{"compound": "Ga4PNAs2", "space_group": "Pm", "method": "AM05", "remark": "doubtful: it includes the strain energy of another functional's geometry", "mixing energy relative to Ga2NAs and Ga2PAs in the Pmc21 structure [meV/atom]": 49.91}